Simulation summary

tetragonal ordered Sn0.2Ge0.8 (space group I4_1/a, #88), (1 1 0) facet, 9.8 Å thick hydrogen-passivated film / r²SCAN / E_vac − E_VBM 4.78 eV